| Crystal | System | Functional | Remark | Result |
|---|---|---|---|---|
| H2 on O-precovered Rh(211) (7.5 O/nm²) | slab cell with a surface area of 1.07 nm² | rev-vdW-DF2 | this method missed its lab check on clean surfaces | E_ads (negative if bound) -0.34 eV |
| AlMeCl2 adsorbed on Si(111), with one H on each top Si atom | non-dissociative adsorption, θ = 0.87 nm⁻² | rev-vdW-DF2//r²SCAN+rVV10 | not checked against measurements; counts from the monomer, though the vapour can be largely dimers | adsorption energy E_ads (negative = exothermic) -0.53 eV |
| Ta(NtBu)(NEt2)3 adsorbed on fluorinated β-Ga2O3(010), with 2.9 terminal F and 8.7 bridging F per nm² | non-dissociative adsorption, θ = 0.49 nm⁻² | r²SCAN+rVV10 | not checked against measurements; the surface is metastable, as it has a lower form | adsorption energy E_ads (negative = exothermic) -3.23 eV |
| SiH(CH3)3 on Cl-precovered Mo(110) (8.0 Cl/nm²) | slab cell with a surface area of 1.12 nm² | rev-vdW-DF2 | this method missed its lab check on clean surfaces | E_ads (negative if bound) -0.36 eV |
| Ti(N(CH3)2)2Cl2 adsorbed on Al-terminated Al3Ti(110) precovered with 8.6 Cl per nm² | slab cell with a surface area of 1.4 nm² | rev-vdW-DF2 | this method missed its lab check on clean surfaces; the surface itself rearranges; may include a further rebuilding of the surface; the layer is metastable | E_ads (negative if bound) -0.64 eV |
| CF2 on the clean rutile GeO2(110) surface | non-dissociative adsorption, θ = 0.93 nm⁻² | r²SCAN+rVV10 | not checked against measurements; depends on the slab's thickness | adsorption energy E_ads (negative = exothermic) -2.22 eV |
| HBr on clean Ge(111)-(2×2) with adatoms and rest atoms | non-dissociative adsorption, θ = 0.60 nm⁻² | HSE06-D3//r²SCAN+rVV10 | the same calculation in r2SCAN+rVV10 missed its lab check; at best metastable, as a reacted form is lower in r2SCAN+rVV10 | adsorption energy E_ads (negative = exothermic) -0.42 eV |
| CH3OH adsorbed on Ir(111) with a precoverage of 2.9 PF3 nm⁻² | slab cell with a surface area of 1.03 nm² | optB88-vdW//rev-vdW-DF2 | the same calculation in rev-vdW-DF2 missed its lab check on clean surfaces | E_ads (negative if bound) -0.82 eV; change in adsorbate binding energy from the clean surface (positive = weakened, negative = strengthened) -0.10 eV |
| SiH2I2 adsorbed on Ni-terminated δ-Ni2Si(100) (axes b < a < c) precovered with 13.4 Si per nm² | 1.05 nm² cell | r²SCAN+rVV10//rev-vdW-DF2 | the same calculation in rev-vdW-DF2 missed its lab check on clean surfaces | E_ads (negative if bound) -0.64 eV |
| SiH3(NiPr2) on clean β-Si3N4(0001) | non-dissociative adsorption, θ = 0.67 nm⁻² | ωB97M-V//r²SCAN+rVV10 | not checked against measurements; the surface is metastable, as it has a lower form; at best metastable, as a reacted form is lower in r2SCAN+rVV10 | adsorption energy E_ads (negative = exothermic) -1.79 eV |
| InMe3 adsorbed on AlN(10-10), with one NH2 on each top Al and one H on each top N | non-dissociative adsorption, θ = 1.08 nm⁻² | r²SCAN+rVV10 | not checked against measurements | adsorption energy E_ads (negative = exothermic) -1.07 eV |
| adsorbed SiCl4 on tetragonal WSi2(112) (Si termination, 8.0 Cl/nm² preadsorbed) | slab cell with a surface area of 1.24 nm² | rev-vdW-DF2 | this method missed its lab check on clean surfaces; the surface itself rearranges; the layer has a lower arrangement that the search missed; may include a further rebuilding of the surface | E_ads (negative if bound) -0.34 eV; change in adsorbate binding energy from the clean surface (positive = weakened, negative = strengthened) 0.07 eV |
| SiH2Cl2 on the P-dimer-terminated InP(100)-(2×2) surface with one H on each dimer | non-dissociative adsorption, θ = 0.72 nm⁻² | RPBE-D3//r²SCAN+rVV10 | not checked against measurements; at best metastable, as a reacted form is lower in r2SCAN+rVV10 | adsorption energy E_ads (negative = exothermic) -0.46 eV |
| Ti(N(CH3)2)2Cl2 adsorbed on Al-terminated γ-TiAl(110) precovered with 3.7 CH3CH(CH2)CH3 per nm² | slab cell with a surface area of 1.37 nm² | rev-vdW-DF2 | this method missed its lab check on clean surfaces; the surface itself rearranges; may include a further rebuilding of the surface | E_ads (negative if bound) -0.54 eV |
| EtOH adsorbed on GaAs(100)-(2×2), ending in As dimers with one H each | non-dissociative adsorption, θ = 0.78 nm⁻² | RPBE-D3//r²SCAN+rVV10 | not checked against measurements | adsorption energy E_ads (negative = exothermic) -0.40 eV |
| AlFI2 adsorbed on the (100) facet of NiAl with Al as the terminating layer | - | r²SCAN+rVV10//rev-vdW-DF2 | the same calculation in rev-vdW-DF2 missed its lab check | E_ads (negative if bound) -3.15 eV; formation energy taking Al(s), HF(g), HI(g) and H2(g) as the reference states -6.30 eV |